Compound, Functional, Result
Σ11(113) grain boundary in Mo with S at interstitial site 3 and a vacancy at the most open host site, PET-MAD (a learned potential), E_seg per defect -0.3 eV; excess volume ΔV/A 1.23 Å
Ru (20-21) GB + O interstitial (site #2), r2SCAN meta-GGA, E_seg per defect -1.03 eV; grain boundary energy (GBE) 0.32 J/m^2; excess volume ΔV/A 0.340 Å; specific resistance 0.621 fΩ m²
Ru (10-11) GB + C interstitial (site #3), r2SCAN meta-GGA, E_seg per defect -0.66 eV; excess volume ΔV/A 0.464 Å
Σ5(310) copper grain boundary with carbon occupying interstitial position 2, r2SCAN meta-GGA, E_seg per defect -0.69 eV; excess volume ΔV/A 0.431 Å
Σ19 grain boundary on the (331) plane of iridium with phosphorus in interstitial hole 1, PET-MAD (a learned potential), E_seg per defect -1.58 eV; grain boundary energy (GBE) -0.26 J/m^2; excess volume ΔV/A 0.758 Å
a Σ3 twist (110) grain boundary in Cu with S in hole 1, "r²SCAN (VASP, on a learned potential's structure, cutoff ev: 450, mesh ang: 32)", E_seg per defect -0.7 eV
Σ27(115) grain boundary in Co with substitutional P at the tight site, "r²SCAN (VASP, cutoff ev: 450, mesh ang: 32)", E_seg per defect -0.55 eV
Σ = 13 (320) molybdenum grain boundary with S in place of the tightly packed Mo atom and C in place of the loosely packed one, r2SCAN meta-GGA, E_seg per defect -1.90 eV; grain boundary energy (GBE) 0.26 J/m^2; excess volume ΔV/A 0.844 Å; specific resistance 1.044 fΩ m²
Σ17(530) boundary in molybdenum whose interstice 2 is occupied by oxygen, "r²SCAN (our DFT code, on a learned potential's structure, mesh ang: 32)", E_seg per defect -2.20 eV
Σ13(134) molybdenum grain boundary containing one vacancy at the spacious site and another at the compressed site, "LDA (VASP, on a learned potential's structure, mesh ang: 32)", E_seg per defect -2.60 eV; grain boundary energy (GBE) 2.355 J/m^2
Σ13(320) grain boundary in Mo (second structure) with C atoms at interstitial sites 1 and 2, "HSE06 (our DFT code, on a learned potential's structure, mesh ang: 32)", E_seg per defect -2.70 eV
a (11-21) grain boundary in Ru with S in hole 1 and S in hole 2 and S for its roomy atom and S for its tight atom, "HSE06 (our DFT code, on a learned potential's structure, coarse mesh)", E_seg per defect -2.09 eV
a Σ3(111) grain boundary in W with H in hole 1, "r²SCAN (our DFT code, on a learned potential's structure, grain ang: 16, mesh ang: 32, relaxed ang: 11)", E_seg per defect -1.12 eV; grain boundary energy (GBE) 1.54 J/m^2
Ru (20-21) GB with P_i (site 1) + O_Ru (loose site), "r²SCAN (our DFT code, on a learned potential's structure, mesh ang: 32)", E_seg per defect -1.43 eV; grain boundary energy (GBE) -0.88 J/m^2
(10-13) grain boundary in Ru with a vacancy at the expanded site, "r²SCAN (our DFT code, on a learned potential's structure, mesh ang: 45)", E_seg per defect -0.239 eV; grain boundary energy (GBE) 2.697 J/m^2
Ir Σ9(221) GB with Cl segregated to both the expanded and the compressed substitutional site, "r²SCAN (VASP, on a learned potential's structure, mesh ang: 32)", E_seg per defect -3.14 eV